Calculated properties

pristine Ag(111), ordered monolayer of the carboxylic acid C8H8O2 (R-COOH → RCOO* + ½ H2, R = benzyl) by optB88-vdW on rev-vdW-DF2 geometries (remark: not checked against measurements; a small difference, which magnifies errors) -> differential reaction energy per molecule from 3.47 to 3.97 molecules/nm² (negative = favorable) -0.7 eV, differential reaction energy per molecule from 3.97 to 4.63 molecules/nm² (negative = favorable) -0.9 eV
non-crystalline In–Ga–Zn oxide with [In]:[Ga]:[Zn] = 4:1:1, O atom (neighbours Ga at 1.85 Å (which has 4 O), In at 2.06 Å (5 O), In at 2.14 Å (5 O); 2.33 Å from the defect) at an O vacancy (charge +2; the missing O was bonded to 2 In and 1 Ga; nearest metals In at 2.5 Å, Ga at 2.6 Å, In at 2.6 Å, In at 3.2 Å and In at 3.5 Å), spectral broadening 1 eV, measured ZnO peak used as the energy calibration standard by r2SCAN with half a core hole (remark: not checked against measurements; a learned potential made the glass) -> absolute height of the 1st of 3 peaks in the oxygen K-edge absorption spectrum 1.36 Mb, X-ray absorption cross-section σ at the 2nd of 3 O K-edge peaks 0.79 Mb, absolute height of the 3rd of 3 oxygen K-edge absorption peaks 0.49 Mb
silicon carbodiimide nitride (space group #41), rhodium incorporated on the carbon sublattice (Rh<sub>C</sub>) by HSE06 hybrid DFT (remark: less sure for a partly filled d or f shell; the host's gap may be too narrow) -> trap level E<sub>t</sub> − E<sub>v</sub> (+/0) 1.67 eV, donor ionization energy (+/0) 4.11 eV, acceptor ionization energy (0/−) 2.90 eV, trap depth E<sub>c</sub> − E<sub>t</sub> (0/−) 2.88 eV, trap level E<sub>t</sub> − E<sub>v</sub> (−/2−) 3.88 eV, trap depth E<sub>c</sub> − E<sub>t</sub> (−/2−) 1.90 eV
reaction NiCp(NO)* → Ni(NO)* + (Cp)* on Ni/Si-terminated NiSi(111) precovered with 7.8 Ni per nm², 1.16 nm² of surface per periodic cell by r2SCAN+rVV10//rev-vdW-DF2 (remark: the same calculation in rev-vdW-DF2 missed its lab check on clean surfaces' barriers; it binds differently on the clean surface) -> ΔE<sub>TS</sub> relative to the clean surface (gas-phase reference for both) -1.22 eV